Simulation summary

1. In2AlGaS6 in R3: DFT-PBE (remark: doubtful: it includes the strain energy of another functional's geometry) formation energy referenced to the R3c phases of InGaS₃ and InAlS₃ 1.100 meV/atom